formula & system & method & remark & energy of the segregated solute minus that of the solute on a substitutional site in bulk Cu [eV] \\
\hline
Li at the Σ3 symmetric tilt boundary with (111) boundary plane and [1-10] tilt axis in fcc Cu & Cu substitutional site, 2.1 Å off the boundary plane, 1 solute/0.66 nm² & r²SCAN & this method missed its lab check & 0.00 \\